Si0.5Ge0.5(100), with OH on each dimer's Si and H on its Ge, on alternate sides of the row, recoil ejection of H from the surface, kick along the outward normal to the H atom, which has 1 H-O bond to the surface and is outermost, 1.22 nm² cell at 0 K, one trajectory after a recoil of 5.239 eV by r2SCAN molecular dynamics -> backward pull on the H atom 1.81 fs into the trajectory 5.37 eV/Å, backward pull on the H atom 4.31 fs into the trajectory 2.99 eV/Å, backward pull on the H atom 9.4 fs into the trajectory 0.51 eV/Å, backward pull on the H atom 17.12 fs into the trajectory 0.05 eV/Å
Mo(110) clean surface, reaction Et* + H* → C2H6 (ligand's removal by adsorbed hydrogen; following C2H6 → Et* + H*), 1.12 nm² cell by rev-vdW-DF2//r2SCAN+rVV10 (remark: not checked against measurements) -> E_rxn to fully separated products 1.00 eV, reaction energy with products still adsorbed 0.76 eV, energy required to desorb the gaseous product 0.24 eV
freestanding ZnO thin film with (101̄0) orientation and 6 cation layers derived from the wurtzite structure (P63mc), 2×1 cell, with 1 × (O added as a peroxide) on each face per 34 Å² cell by r2SCAN+rVV10 (remark: not checked against measurements) -> surface energy γ (mean of both faces, relative to the crystal and free O2 at 0 K) 1.75 J m-2, energy relative to bulk wurtzite (P63mc) and isolated O₂ at 0 K 306.4 meV per cation, peroxide formation energy per added O, referenced to the clean slab and O₂ (negative = exothermic) 0.966 eV, abs. face-to-face vacuum-level offset 0.00 eV, Δ(E_vac − E_VBM) relative to the bare film (bulk VBM, mean of the two faces) 0.95 eV
tetragonal (P42/nmc) ZrO2 with Al on 3.12% of the cation sites, Sc on 3.12% of the cation sites and compensating vacancies on 1.56% of the O sites, stress-free, one quasi-random Zr30AlScO63 cell by r2SCAN+rVV10 (remark: not checked against measurements) -> average high-frequency dielectric constant ε_∞ 5.03
gas-phase reaction Ir(EtCp)(chd) → Ir(CH3)(chd) + cyclo[C(CH2)CHCHCHCH], chd: 1,3-cyclohexadiene by r2SCAN+rVV10//PBE0-D3(BJ) (remark: not checked against measurements) -> Δ_rH(298 K) 326.7 kJ mol⁻¹
m-HfO₂, Ir interstitial, net spin 0 μB at charge +3 and 1 μB at charge +2 by HISS + one-dimensional multiphonon theory with HSE06 coupling (remark: a lower electronic state was found; an unsure charge correction; from an extrapolated curve; other routes probably dominate; such values missed their lab check badly, and real capture can be far faster) -> electron capture cross-section σ_n at 300 K via direct multiphonon emission, defect charge q = +3 before capture 1.7e-20 cm²
the gas-phase ligand exchange Cu(Me-amd) + SiH3N(CH3)2 → Cu(N(CH3)2) + SiH3N(C(CH3)(NCH3))(CH3), Me-amd: N,N'-dimethylacetamidinate by PBE0-D3(BJ)//ωB97X-D3(BJ) (remark: not checked against measurements) -> TS enthalpy at 298 K relative to separated reactants (singlet pathway, step 1 of 2) -85.3 kJ mol⁻¹
isolated system of one neutral zinc atom and one neutral gold atom, lowest electronic state found, classical scattering by the repulsive part of the potential, by centre-of-mass energy by scalar-relativistic ωB97M-V (remark: not checked against measurements) -> σ_MT(E = 100 eV) 4.68 Å², σ_MT(E = 300 eV) 3.00 Å², σ_MT(E = 1000 eV) 1.69 Å², σ_MT(E = 3000 eV) 0.947 Å²
H_i point defect near the interface of a-HfO₂ on a-InGa₃Zn₂O₈, 1.9 Å into the amorphous InGa3Zn2O8 from interface 2, bonded to 1 O at charge +1, bonded to 1 In at charge -1 by TASK (remark: one site in one model; one charge is only metastable; the glass itself may hold the carrier; includes a wider rearrangement of the stack; the same calculation in HSE06 missed its lab check) -> (+1/-1) charge transition level above the VBM of amorphous InGa₃Zn₂O₈ 3.06 eV
In₂O₃ (amorphous), O atom (bonded to 3 In; 2.40 Å from the defect) at interstitial H (charge +1; as a hydroxyl; nearest metals In at 2.6 Å, In at 2.6 Å, In at 2.8 Å, In at 2.8 Å and In at 3.5 Å) by LAK on r2SCAN geometries (remark: such values missed their lab check; a learned potential made the glass) -> ¹⁷O C_Q 3.08 MHz
dissociative ionization of gas-phase MoF₄Cl by electron impact to give MoF₃Cl⁺ + F + 2e⁻ by PBE0-D3(BJ)//ωB97X-D3(BJ) (remark: not checked against measurements) -> thermochemical reaction threshold ΔE(0 K) 13.07 eV
Si₂₂C₂₂O₃₃H₆₆ model of organosilicate glass (SiCOH) with a methyl-to-silicon ratio of 1, one HCl molecule by transition-state theory on r2SCAN+rVV10 (remark: not checked against measurements; the glass is a bond-switching model; uncertain by an order of magnitude or more; a real film may be far more permeable; in some cells a lower path may be missing, or the top is approximate, as no saddle converged, or one of the path's saddles is unconfirmed, so the barrier may be too low) -> dilute-gas permeability at 200 °C (log10 of the value in mol/(m s Pa), median of 5 cells) -15.8, dilute-gas permeability at 400 °C (log10 of the value in mol/(m s Pa), median of 5 cells) -15.5
otherwise clean mixed-dimer InP(001)-(2×4) surface, reaction AsH3(g) + CH3* → AsH2* + CH4(g) (exchange with a surface group; the molecule's H atom bonds to the surface group's C atom, and the rest of the molecule stays on the surface) at a surface In atom, a neighbouring P bears H, 2.77 nm² cell by r2SCAN+rVV10 -> q_Bader of the reacting In atom at the TS 0.59 e, q_Bader of the reacting C atom at the TS -0.38 e, q_Bader of the reacting As atom at the TS 0.27 e, q_Bader of the reacting H atom at the TS 0.12 e
interstitial In in amorphous BN with sp²-hybridized bonding, charge +1, mean over cells by PBEsol on r2SCAN geometries (remark: not checked against measurements; the glass is a bond-switching model) -> activation barrier for moving 10 Å from the ground-state site 3.36 eV
gas-phase reaction ZnH(NHtBu) → Zn + tBuNH2 by PBE0-D3(BJ) -> modulus of the imaginary harmonic frequency of the transition structure 1068 cm^-1, d_TS(Zn-H), breaking bond 1.634 Å, d_TS(Zn-N), breaking bond 1.998 Å, internuclear distance of the partially formed N-H bond in the activated complex 1.806 Å
an adlayer of OH on Al-terminated θ-CuAl2(001), 1.46 nm² cell by optB88-vdW//rev-vdW-DF2 (remark: not checked against measurements; lies above a mixture of thinner and denser layers in rev-vdW-DF2) -> mean energy of formation per adsorbate from H₂O(g) and H₂(g) at 2.7 per nm² -1.60 eV